DFT results

| compound | system | functional | remark | ΔE relative to the polar Pca2_1 film [meV per formula unit] |
|---|---|---|---|---|
| polar orthorhombic (Pca21) Hf0.5Zr0.5O2 with Ce on 6.25% of the cation sites | clamped to the polar phase's (001) plane at +3% biaxial strain, in its own lowest orientation, one quasi-random Hf15Zr15Ce2O64 cell | r2SCAN+rVV10 | not checked against measurements | -21.0 |